Simulation summary

[an optimally tuned hybrid (PBE-based)] Li2MgCdSb2 (P-4m2): tuned share of exact exchange at short range = 31.6 %, spread of the Wannier function that it's tuned on = 3.95 Å²